otherwise hydrogen-covered silicon (110) surface, reaction Si3H8(g) → Si2H5* + SiH3* (dissociative adsorption) at two bonded surface atoms (bare Si and bare Si), 1.25 nm² slab cell / transition-state theory on r2SCAN+rVV10 (remark: this method missed its lab check on barriers; a lower path may exist) / log10 of the number of barrier crossings per second per free site from the gas at 1 Torr, 400 °C: 1.5 / log10 of the number of barrier crossings per second per free site from the gas at 1 Torr, 600 °C: 1.2 / log10 of the number of barrier crossings per second per free site from the gas at 1 Torr, 800 °C: 1.1 / log10 of the number of barrier crossings per second per free site from the gas at 1 Torr, 1000 °C: 1.1 / base-10 logarithm of the rate constant (s⁻¹) at 400 °C, with the adsorbed state as the initial state: 9.6 / base-10 logarithm of the rate constant (s⁻¹) at 600 °C, with the adsorbed state as the initial state: 10.2
the gas-phase ligand exchange NbF5 + SiH2Cl2 → NbHF4 + SiHCl2F / ωB97X-D3(BJ) / length of the reacting Nb–F bond in the first reactant: 1.87 Å / MBO(Nb–F) for the reacting bond in the first reactant: 0.93 / atomic charge of Nb in the first reactant from Hirshfeld population analysis: 1.16 e / Si–H bond length (reacting bond, second reactant): 1.47 Å / BO_Mayer(Si–H) of the reacting bond in reactant 2: 0.94 / Hirshfeld charge on Si in the second reactant: 0.35 e
cubic CoSi (cobalt monosilicide) (P2_13, #198), free-standing [110] nanowire (d = 0.81 nm), Co15Si15 per period, 30 atoms in total / RPBE on rescaled r2SCAN geometries / highest atom-resolved magnetic moment: 1.33 μ_B / minimum local magnetic moment (negative if antiparallel to the largest): -0.31 μ_B / net magnetic moment per 30-atom cell (sum of atomic moments): 6.98 μ_B
bare, unpassivated (110) RuAl, surface Al atom (bonded to 6 Ru and 3 Al, and to O of the adsorbate; level with the adsorbate-free surface's top heavy atom) beside adsorbed atomic O, at a coverage of 1.00/nm² / RPBE ΔSCF on r2SCAN+rVV10 geometries (remark: its lab check passed, but had no case like this; its calibration, in a metal, may not carry over) / binding energy E_b of the aluminum 2p3/2 level with respect to the Fermi energy after calibration to one experimental line: 72.08 eV
*HCO → *CH + *O on t-MoSi2(112) (tetragonal phase, Si-terminated) / harmonic transition-state theory on optB88-vdW//rev-vdW-DF2 (remark: the same calculation in rev-vdW-DF2 missed its lab check on barriers) / lg(k_fwd/s⁻¹) at 200 °C: 5.0 / lg(k_fwd/s⁻¹) at 300 °C: 6.4 / lg(k_fwd/s⁻¹) at 400 °C: 7.5
In2O3 (Ia-3) with Ge on 6.25% of the In sites (1.9×10²¹ cm⁻³), periodic array of neutral dopants, site beside 6 O, at the undoped r2SCAN lattice, a competing form, moved to the site beside 6 O, site symmetry 2 / r2SCAN (remark: not checked against measurements) / energy relative to the preferred form with site symmetry -3: 0.23 eV / average distance from Ge to its nearest neighbors: 1.988 Å / shortest nearest-neighbour bond length at the germanium atom: 1.912 Å / longest bond length around Ge: 2.105 Å / off-site displacement of the germanium atom: 0.03 Å
atomic N adsorbed on hydroxylated anatase TiO2(001), with 4.7 terminal OH per nm², coverage 0.78 per nm² / r2SCAN+rVV10 (remark: the real surface's reconstruction is left out; at best metastable, as a reacted form is lower in r2SCAN+rVV10; a bond of the surface opens) / adsorption-induced deformation energy of the surface: 4.80 eV / adsorbate-surface interaction energy E_int at the adsorbed geometry: -6.19 eV / non-local dispersion part of the adsorption energy: -0.11 eV / adsorption-induced change in zero-point energy: 0.11 eV / highest harmonic vibrational frequency of the adsorbate: 1342 cm⁻¹
monoclinic (P21/c) ZrO2 with Sn on 3.12% of the cation sites and uncompensated vacancies on 3.12% of the O sites, stress-free, one quasi-random Zr31SnO62 cell / PBEsol (remark: not checked against measurements) / energy relative to the polar orthorhombic Pca2_1 phase: -52.6 meV per formula unit
an adlayer of CN on Si-terminated Mo3Si(110), 1.35 nm² cell / rev-vdW-DF2 (remark: not checked against measurements; the surface itself rearranges) / Ē_f per adsorbate (θ = 8.9 nm⁻², zero of energy: CH4(g), NH3(g), H2(g)): 2.66 eV
Mg at the Σ9 symmetric tilt GB in fcc Cu with boundary plane (221) and tilt axis [1-10], with 1.3 solute atoms per square nanometre / r2SCAN (remark: this method missed its lab check) / strongest-binding-site segregation energy, relative to the most stable site in bulk Cu (negative if bound): -0.33 eV
clean ruthenium (0001) surface, reaction Ta(NtBu)(NMe2)3 → C10H26N4Ta* + H* (by C-H scission; Ta(NtBu)(NMe2)3 = (tert-butylimido)tris(dimethylamido)tantalum), lateral cell area: 1.01 nm² / r2SCAN+rVV10 (remark: not checked against measurements) / ΔE, separated reactants → adsorbed products: -4.68 eV
fault with slip vector ½ × 1/6[11-2] on (111) in a random fcc Cu0.917Mg0.083 alloy, solute atoms not allowed to segregate / r2SCAN (remark: rough) / fault-normal dilatation: 0.05 Å